Computed values

rev-vdW-DF2 predicts that the reaction Ti(NH2)(HF)F* → Ti(NH2)F* + HF* on N/Ti-terminated TiN(100) (remark: this method missed its lab check; freeing the products takes more than this barrier; a reactant or product has no intact minimum) has an intrinsic activation energy of the surface step, from the adsorbed reactant of 0.18 eV.